Simulation summary

At the Boltzmann equation in r2SCAN+U level, orthorhombic ordered Cd0.5Zn0.5NiPtO4 (C2221) (temperature: 300, grain: 50) (remark: without scattering by spins) shows a directionally averaged κ_L at 300 K (BTE, r2SCAN+U) of 12.46 W m⁻¹ K⁻¹, a κ_lat along the lowest-conductivity axis (T = 300 K, BTE, r²SCAN+U) of 11.89 W m⁻¹ K⁻¹, a κ_L,max/κ_L,min at 300 K from the r²SCAN+U phonon BTE of 1.08 and an average lattice thermal conductivity at 300 K for a grain size of 50 nm (r2SCAN+U) of 3.9 W m⁻¹ K⁻¹.